We ran BEEF-vdW on a neutral In self-interstitial in In4Rh3 [R-3m] (28-atom supercell, Rh-rich conditions) (remark: doubtful: it includes the strain energy of another functional's geometry) and found that its defect formation enthalpy ΔHf is 2.25 eV. We ran GGA-PBEsol on a neutral H self-interstitial in Cs4HBr3 [Cmmm] (32-atom supercell, elemental reference states) and found that its defect formation enthalpy ΔHf is 0.63 eV. We ran PET-OMat-S (machine-learned potential) on a neutral Bi-on-Sb antisite in Ge2BiSbSe5 [Cm] (36-atom cell, from the pure elements) and found that its defect formation enthalpy ΔHf is -0.23 eV. We ran r²SCAN on neutral Cr on the vanadium site (8-fold site) in Fe3CrV4 [P4/mmm] (32-atom supercell, elemental reference states) (remark: doubtful) and found that its defect formation enthalpy ΔHf is 0.62 eV. When a neutral Zn vacancy (site 2 of 2) in MgIr4Zn2Ga [P4/mmm] (32-atom cell, from the pure elements) is calculated with PET-OMat-S (machine-learned potential), the defect formation enthalpy ΔHf is 3.10 eV. When a neutral Mo-site vacancy (site 1 of 3) in Mo3TiZr2N6 [P312] (36-atom supercell, elemental reference states) is calculated with HSE (remark: doubtful: it includes the strain energy of another functional's geometry), the defect formation enthalpy ΔHf is 1.64 eV. When neutral Se on the S site in Ga4Se3S [Pmn2_1] (32-atom supercell, elemental reference states) is calculated with r²SCAN+D3(BJ), the defect formation enthalpy ΔHf is 0.28 eV. We ran MS2 on neutral Mg on the Si site in Rh2Mg2Si [P4/mbm] (40-atom supercell, elemental reference states) (remark: doubtful: it includes the strain energy of another functional's geometry) and found that its defect formation enthalpy ΔHf is 1.02 eV.